First-principles data

| Formula | Case | Method | Remark | Fermi level above the 4H-SiC VBM at which charge states +1 and 0 have equal formation energy [eV] | Depth of the +1/0 charge transition level below the conduction band edge of 4H-SiC [eV] | (+1/0) charge transition level above the VBM of amorphous SiO2 [eV] | Separation between the amorphous SiO2 conduction-band edge and the +1/0 trap level, EC − Et [eV] |
|---|---|---|---|---|---|---|---|
| near-interface C dangling bond with three Si neighbours at nitrided SiO2 on the (0001) and (000-1) faces of 4H-SiC | 1.0 Å into the 4H-SiC from interface 2, the C face, (000-1), of 4H-SiC against nitrided SiO2 | HSE06 | one site in one model; one charge is only metastable; this method failed its lab check | -0.21 | 3.34 | 2.07 | 5.40 |